DFT results

We ran DFT (r2SCAN) on a (110) slab of Ti$_{4}$AlSb (C2/m) (13.6 Å film) and found that its density of states within about 0.2 eV of the Fermi level is 1.046 states/eV per atom.
We ran optB88-vdW on Rh$_{2}$Pd$_{3}$ (R-3m) and found that its density of states within about 0.2 eV of the Fermi level is 1.754 states/eV per atom.
We ran DFT (r2SCAN) on a (10-10) slab of PdNiSn$_{2}$ (P-3m1) (6.9 Å film) (remark: doubtful) and found that its density of states within about 0.2 eV of the Fermi level is 0.485 states/eV per atom.
We ran DFT (r2SCAN) on a (10-10) slab of Mg$_{3}$La$_{3}$IrPd$_{2}$ (P-62m) (13.0 Å film) and found that its density of states within about 0.2 eV of the Fermi level is 0.726 states/eV per atom.